Task: estimate the rev-vdW-DF2 result for IrCl(CO)3 adsorbed on Ir(111) precovered with 3.9 C2H5 per nm² (1.03 nm² cell) (remark: the layer rearranges into a higher form than its reference, and a lower one may exist; an adsorbed state may be short-lived; it may split as it lands).
Answer: shortest Ir_ads–Ir_surf distance 2.66 Å, closest C(ads)–Ir(surf) contact 2.00 Å, closest Cl(ads)–Ir(surf) contact 2.42 Å, longest intra-adsorbate Ir-C bond length 2.04 Å, longest intra-adsorbate C-O bond length 1.19 Å and d(Ir–Cl) in the adsorbate 2.66 Å